According to PET-MAD-S 1.6 (machine-learned potential), a neutral Sb vacancy in Ti3W3Sb2 (space group R32) (32-atom cell, from the pure elements) has a formation energy of 4.05 eV.

According to PBE+D3(BJ), a neutral tin-on-sulfur antisite defect in SSe3Sn2 (space group Pm, #6) (24-atom cell, from the pure elements) has a formation energy of 1.29 eV.

At the DFT-r2SCAN level, a neutral In-on-Ga antisite in CuPt-ordered InGaAs2 (space group R3m) (28-atom cell, from the pure elements) shows a formation energy of 0.01 eV.

At the DFT-PBE level, the neutral chlorine vacancy (next to 1 Ti) in Cl12Cs4GeTi (space group R-3m, #166) (36-atom cell, from the pure elements) shows a formation energy of 2.08 eV.